First-principles data

Ta11Al4 (10-2) (space group P2/m, monoclinic) / DFT-r2SCAN / surface energy: 2.57 J/m2
Mg2Ni2Ta2O9 (01-12) (space group P-3c1, trigonal) / r²SCAN+U / surface energy: 1.24 J/m2
Cr2GeO6 (110) (space group P42/mnm, tetragonal) / DFT-r2SCAN / surface energy: 1.02 J/m2
cinnabar-type HgSe (10-10) / DFT-r2SCAN / surface energy: 0.15 J/m2